Simulation summary

1. PH3 on Al-terminated NiAl(100): RPBE//rev-vdW-DF2 (remark: the same calculation in rev-vdW-DF2 missed its lab check on binding energies) harmonic free energy of adsorption at 10 Pa (200 °C) 0.65 eV, harmonic free energy of adsorption at 10 Pa (300 °C) 0.87 eV, harmonic free energy of adsorption at 10 Pa (400 °C) 1.08 eV
2. adsorbed cyclo-C(CO)CHCHCHCH on the (111) surface of platinum: optB88-vdW//rev-vdW-DF2 (remark: the same calculation in rev-vdW-DF2 missed its lab check on binding energies) harmonic free energy of adsorption at 10 Pa (200 °C) -1.53 eV, harmonic free energy of adsorption at 10 Pa (300 °C) -1.22 eV, harmonic free energy of adsorption at 10 Pa (400 °C) -0.91 eV